DFT results

## t-phase Hf0.5Zr0.5O2 (P42/nmc) with 12.5% Al (cation-site basis) and 3.12% compensating O vacancies (O-site basis), 0 GPa, Hf14Zr14Al4O62 quasirandom supercell, single configuration
HSE06 results
remark: not checked against measurements; the tetragonal cell is distorted, and is tetragonal only on average
theoretical VBM–CBM gap (counting any defect levels): 5.54 eV

## Ruddlesden-Popper phase Ba3Zr2O7, (001) film at -2% biaxial strain, space group Ccce
DD-PBE0 on r2SCAN+rVV10 geometries results
remark: not checked against measurements
theoretical VBM–CBM gap: 5.42 eV

## cobalt-doped HfO2 in the polar Pca2_1 phase, Co on 6.25% of cation sites with compensating V_O on 3.12% of O sites, stress-free, single Hf30Co2O62 special quasirandom structure, collective polarization reversal through the nonpolar tetragonal intermediate
HSE06 on r2SCAN+rVV10 geometries results
theoretical VBM–CBM gap (at the transition state): 4.71 eV

## wurtzite AlN with Mg on 16.7% of the cation sites and Ta on 8.33% of the cation sites, (0001) film at -1% biaxial strain, one quasi-random Al36Mg8Ta4N48 cell, uniform polarization reversal through the layered hexagonal structure
HSE06 on r2SCAN+rVV10 geometries results
theoretical VBM–CBM gap (at the transition state): 1.47 eV

## HfO2:Al (12.5 cat%) in the monoclinic P21/c phase with compensating V_O on 3.12% of sites, epitaxially strained to the (111) plane of the polar phase at +2% biaxial strain, in its own lowest-energy orientation, single Hf28Al4O62 SQS
HSE06 on r2SCAN+rVV10 geometries results
remark: not checked against measurements; the monoclinic phase is strongly distorted
theoretical VBM–CBM gap (counting any defect levels): 5.49 eV

## rutile phase of TiO2, (101)-oriented film strained by 25% of its lattice mismatch with RhO2, P21/c phase
LDA results
remark: not checked against measurements
theoretical VBM–CBM gap: 1.84 eV

## 180° ferroelectric domain wall lying in the (10-10) plane of wurtzite GaN, zigzag IDB*, -1% biaxial strain in the c-plane
r2SCAN+rVV10 results
remark: not checked against measurements; small changes of the gap are unreliable
theoretical VBM–CBM gap (of a single domain, on the supercell's k-mesh): 2.41 eV
theoretical VBM–CBM gap (with the walls, on the supercell's k-mesh): 2.47 eV
VBM shift relative to a single domain: -0.02 eV
ΔE_CBM (vs. single domain): 0.04 eV

## (010) 180° DW in polar Pca21-phase ZrO2, with the tetragonal pattern reversed and the polar layers in register, which is locally Pbca, strained across the polar axis by -3% along a and 0% along b
HSE06 on r2SCAN+rVV10 geometries results
remark: not checked against measurements
theoretical VBM–CBM gap (of a single domain, on the supercell's k-mesh): 5.57 eV
theoretical VBM–CBM gap (with the walls, on the supercell's k-mesh): 5.47 eV
VBM shift relative to a single domain: -0.01 eV
ΔE_CBM (vs. single domain): -0.10 eV

## 90° ferroelectric domain wall lying in the (101) plane of Pca2_1 Zr0.75Hf0.25O2 in the head-to-tail configuration, a twin that exchanges a and c, by the operation (c,-b,a), cations ordered with one Hf in each 12-atom cell
r2SCAN+rVV10 results
remark: not checked against measurements
theoretical VBM–CBM gap (of a single domain, on the supercell's k-mesh): 4.46 eV
theoretical VBM–CBM gap (with the walls, on the supercell's k-mesh): 4.09 eV
VBM shift relative to a single domain: 0.28 eV
ΔE_CBM (vs. single domain): -0.10 eV
size of the potential step across the wall: 0.16 eV

## monolayer In2S3 in the α-In2Se3 structure, biaxially strained by +2%, initialized in a polar state and then relaxed, six-coordinate metal layer above the four-coordinate one
HSE06 on r2SCAN+rVV10 geometries results
remark: not checked against measurements
theoretical VBM–CBM gap: 1.97 eV

## calcium-doped ZrO2 in the polar Pca2_1 phase, Ca on 3.12% of cation sites with compensating V_O on 1.56% of O sites, epitaxially strained to the (001) plane of the polar phase at -3% biaxial strain, in its own lowest-energy orientation, single Zr31CaO63 SQS
HSE06 on r2SCAN+rVV10 geometries results
remark: not checked against measurements
theoretical VBM–CBM gap (counting any defect levels): 5.09 eV

## Ga-doped wurtzite Al0.67Sc0.33N with Ga on 16.7% of cation sites, (0001) growth plane, +2% biaxial strain, disorder represented by a single quasi-random Al24Sc16Ga8N48 supercell
HSE06 on r2SCAN+rVV10 geometries results
remark: this method missed its lab check
theoretical VBM–CBM gap (counting any defect levels): 4.08 eV